{"compound": "orthorhombic perovskite BaTiO3(100) covered by rhombohedral CuAlO2(01-12)", "method": "r²SCAN+rVV10 with HSE06 band edges", "valence offset (film less substrate) [eV]": 2.26, "conduction offset (film less substrate) [eV]": 2.24}
{"compound": "Y3Ge5(0001)/Ge(111) interface with B substituted for Ge", "system": "1.2×10¹⁴ cm⁻²", "method": "HSE", "remark": "the reference site may not be converged; an idealized interface; the same calculation in r2SCAN failed its lab check", "segregation energy (from the interior of Ge) [eV]": -0.46}
{"compound": "TiTe2(0001)/Ga2AsP(100) [zincblende (110)] contact", "method": "r²SCAN+rVV10 with HSE06 band edges", "remark": "this method failed a lab check: a barrier's change between two metals on one substrate", "electron barrier [eV]": 1.43, "hole barrier [eV]": 0.33}
{"compound": "CaZrO3/KTaO3 heterojunction (substrate: NdScO3(001))", "method": "a dielectric-dependent hybrid + SOC", "hole barrier from the first layer into the second [eV]": -0.338, "computed first layer's gap [eV]": 6.144, "computed second layer's gap [eV]": 3.717}
{"compound": "film of NiAl(110) on Ni2Si(100) (Co2Si structure)", "method": "r²SCAN+rVV10", "work of separation [J/m²]": 3.31, "work of adhesion (at most twice the metal's surface energy) [J/m²]": 3.31, "contact angle [degrees]": 49, "spacing [Å]": 1.67}
{"compound": "film of CdZnTe2(112) [zincblende (110)] on MgI2(0001)", "method": "r²SCAN+rVV10", "work of separation [J/m²]": 0.16, "shortest distance across [Å]": 3.95, "interface dipole [eV]": 0.14}
{"compound": "Tl(0001) on CaMoO4(001) (scheelite structure)", "method": "r²SCAN+rVV10", "spacing [Å]": 2.85}
{"compound": "film of TiRu(100) on CaSO4(010)", "method": "r²SCAN+rVV10", "shortest distance across [Å]": 2.12, "interface dipole [eV]": 1.94}
{"compound": "film of NiSb(10-10) on tetragonal MoO2(100)", "method": "r²SCAN+rVV10", "work of separation [J/m²]": 0.60, "shortest distance across [Å]": 2.08, "contact potential [eV]": -1.56}
{"compound": "crystalline Rh/a-Al2O3 interface", "method": "r²SCAN with HSE06 band edges", "remark": "a learned potential made the glass; doubtful", "hole barrier [eV]": 3.533}
{"compound": "film of NiSb2(010) on MgGeN2(010)", "method": "r²SCAN+rVV10", "remark": "this method failed a lab check: work of separation", "work of separation [J/m²]": 1.00}
{"compound": "β-Al0.25Ga1.75O3/β-Al0.75In0.25GaO3 heterojunction (substrate: β-Ga2O3(010))", "method": "a dielectric-dependent hybrid + SOC", "electron barrier from the first layer into the second [eV]": 0.256, "computed first layer's gap [eV]": 5.240, "computed second layer's gap [eV]": 5.541}